DFT results

Ba2Cu3AgO4 [C2/m], at 4.5 GPa
functional: PET-OMat-S (machine-learned potential)
atomic volume: 16 Å^3/atom